Calculated properties

Formula & Functional & Remark & ΔEr (each adsorbed species calculated separately) [eV] \\
\hline
NH* dissociation to H* and N* on the Ru(0001) surface & RPBE//rev-vdW-DF2 & not checked against measurements & -0.15 \\